[PBEsol ΔSCF on r2SCAN+rVV10 geometries] hydroxylated m-HfO₂(001) at a bridging OH coverage of 7.6 nm⁻², O atom (in C5H7O2; bonded to C; accepting 2 H bonds from O) of reacted acetylacetone (enol) (split into C5H7O2 (on Hf) and H (on O)), coverage 0.95 per nm² (remark: not checked against measurements; other products may be lower): core-level O 1s binding-energy shift (relative to O bonded to C in gaseous Hacac) = -1.07 eV